When an In atom (bonded to 6 O at 2.13 to 2.40 Å) in In-Ga-Zn oxide (amorphous, 3:2:1 metal atomic ratio) (pristine structure from quench run 7) is calculated with LAK on r2SCAN geometries (remark: such values missed their lab check, which had only other elements; a learned potential made the glass), the ¹¹⁵In NMR quadrupolar coupling parameter C_Q is 118 MHz. When an In atom (bonded to 6 O; 3.32 Å from the defect) at interstitial H (charge -1; as H on metal; nearest metals Zn at 1.6 Å, Zn at 1.8 Å, Zn at 2.9 Å, In at 2.9 Å and In at 3.1 Å) in amorphous In-Zn-O with In:Zn = 2:1 is calculated with HSE06 on r2SCAN geometries (remark: such values missed their lab check, which had only other elements; a learned potential made the glass; usually not the lowest form at this charge), the ¹¹⁵In NMR quadrupolar coupling parameter C_Q is -197 MHz. When an In atom (neighbours O at 2.12, 2.17, 2.19, 2.21 and 2.40 Å; H at 1.91 Å; nearest metal In at 3.12 Å; 1.91 Å from the defect) at an O vacancy holding two H (charge 0; as two H on metals; the missing O was bonded to 3 In and 1 Zn; nearest metals In at 2.1 Å, In at 2.1 Å, Zn at 2.3 Å, In at 2.5 Å and Zn at 2.9 Å) in In-Ga-Zn oxide (amorphous, 3:1:1 metal atomic ratio) is calculated with r2SCAN meta-GGA (remark: such values missed their lab check, which had only other elements; a learned potential made the glass), the ¹¹⁵In NMR quadrupolar coupling parameter C_Q is 124 MHz and the EFG asymmetry parameter η is 0.77. When an In atom (bonded to 5 O; 3.96 Å from the defect) at an O vacancy holding one H (charge +1; as H on metal; the missing O was bonded to 3 In and 1 Ga; nearest metals Ga at 1.9 Å, In at 2.1 Å, In at 2.3 Å, In at 2.7 Å and In at 3.6 Å) in amorphous In-Ga-O with In:Ga = 1:2 is calculated with r2SCAN meta-GGA (remark: such values missed their lab check, which had only other elements; a learned potential made the glass), the ¹¹⁵In NMR quadrupolar coupling parameter C_Q is 206 MHz and the EFG asymmetry parameter η is 0.74.